Simulation summary

DFT-r2SCAN gives the (101) surface of MnCu [P4/mmm] a surface energy of 1.67 J/m2.
DFT-r2SCAN predicts that the (100) surface of Fe2GeO5 [P42/mbc] (remark: may be polar) has a surface energy of 1.10 J/m2.
DFT-r2SCAN predicts that the (310) surface of Nb3Zn [Pm-3n] has a surface energy of 2.23 J/m2.
DFT-r2SCAN predicts that the (331) surface plane of ZrRuSe [F-43m, cubic] has a surface energy of 1.47 J/m2.
r2SCAN+U+rVV10 predicts that the (12-32) surface of Cs4MnCl6 [R-3c] has a surface energy of 0.27 J/m2.
r2SCAN+U+rVV10 predicts that the (001) surface plane of CdMnGeO4 [Imma, orthorhombic] (another termination) has a surface energy of 1.27 J/m2.
r2SCAN+D4 gives the (01-15) surface plane of As2Te3 [R3c, rhombohedral] a surface energy of 0.26 J/m2.
r2SCAN+rVV10 predicts that the (113) surface plane of CdSnSb2 [P-4m2, tetragonal] has a surface energy of 0.59 J/m2.
DFT-r2SCAN predicts that the (201) surface plane of CaNi4P2 [P4_2/mnm, tetragonal] (nonmagnetic calculation) has a surface energy of 1.51 J/m2.
DFT-r2SCAN predicts that the (001) surface plane of Fe2Co4AlGe [Amm2, orthorhombic] has a surface energy of 2.23 J/m2.
DFT-r2SCAN predicts that the (010) surface plane of LiMnP [Pbam, orthorhombic] has a surface energy of 0.78 J/m2.
DFT-r2SCAN predicts that the (211) surface plane of VW [Pm-3m, cubic] has a surface energy of 3.43 J/m2.
DFT-r2SCAN predicts that the (11-20) surface plane of Fr3(TeO3)At [P3, trigonal] has a surface energy of 0.14 J/m2.
DFT-r2SCAN predicts that the (001) surface plane of SrMnRuO5 [C2, monoclinic] (remark: may be polar) has a surface energy of 0.54 J/m2.
DFT-r2SCAN predicts that the (100) surface plane of AuCd [P2_13, cubic] has a surface energy of 0.64 J/m2.
DFT-r2SCAN predicts that the (12-30) surface plane of β-Si3N4 [P6_3/m, hexagonal] has a surface energy of 2.44 J/m2. As measured, Si3N4 (phase not stated) has a mean surface energy of 1.8 J/m² (powder, clean, not oxidised).
DFT-r2SCAN predicts that the (112) surface plane of CuMnFeO4 [P4_122, tetragonal] has a surface energy of 1.18 J/m2.
DFT-PBEsol predicts that the (101) surface plane of FeRhIn6 [Pmn2_1, orthorhombic] has a surface energy of 1.04 J/m2.
DFT-r2SCAN predicts that the (11-2) surface of AgIn(SeO4)2 [C2/m] has a surface energy of 0.49 J/m2.
r2SCAN+rVV10 gives the (001) surface of Hg3As4O12I2 [P-1] a surface energy of 0.09 J/m2.
DFT-PBEsol predicts that the (100) surface plane of LaCo9Si4 [I4/mcm, tetragonal] has a surface energy of 2.42 J/m2.
DFT-r2SCAN predicts that the (100) surface plane of Mn2RhPt [I4/mmm, tetragonal] has a surface energy of 2.11 J/m2.
DFT-r2SCAN gives the (061) surface plane of MAB phase Mn2AlB2 a surface energy of 1.95 J/m2.
DFT-PBEsol gives the (10-13) surface plane of Cr2GeC [P6_3/mmc, hexagonal] (nonmagnetic calculation) a surface energy of 2.07 J/m2.